Calculated properties

HSE12 run on In2CuAsS2 (space group I-4m2) finished: calculated minimum direct energy gap = 0.990 eV